DFT results

bare Ru(0001) vs. a-HfO₂ (6.7 OH/nm²), initial uptake of tricarbonyl(trimethylenemethane)ruthenium after the inhibitor butylphosphonic acid (100 Pa; a full layer wherever it stays), precursor pressure at the surface 10 Pa by transition-state theory on r2SCAN+rVV10 (no better than guessing on published processes) (remark: this method missed its lab check on sticking probabilities; first steps on ideal surfaces, not a film's selectivity; one patch of a glass that a learned potential made; this approach missed its lab check on selectivity; uptake on HfO2 may be too high; uptake on Ru(0001) is rough) -> log10 of the Ru(0001)/HfO₂ uptake rate ratio at 150 °C -48.4, log10 of the Ru(0001)/HfO₂ uptake rate ratio at 250 °C -39.3